Calculations on Al₂NP [P3m1, trigonal] with PET-MAD-S 1.6 (machine-learned potential) yield a formation enthalpy of -0.82 eV/atom.
Calculations on Fe2CoAg [Pmmm] with GGA-PBE yield a formation enthalpy of 0.23 eV/atom.